crystal & space group & method & C$_{11}$ [GPa] & C$_{12}$ [GPa] & C$_{13}$ [GPa] & C$_{33}$ [GPa] & C$_{44}$ [GPa] \\
\hline
ScZr3Ti2 & P-62m & DFT-r2SCAN & 134 & 62.4 & 56.0 & 152 & 36.3 \\